Simulation summary

We ran r2SCAN meta-GGA on Zn_Al (12-fold site) in monoclinic Pd₅Al₆ in C2/m (on 1 of 30 sublattice sites) and found that its cell parameter a is 7.440 Å, its lattice constant b is 12.63 Å, its unit-cell parameter c is 4.253 Å, its mean dopant-site bond length (CN = 12) is 2.817 Å and its ΔV_atom/V_atom is -0.118 %.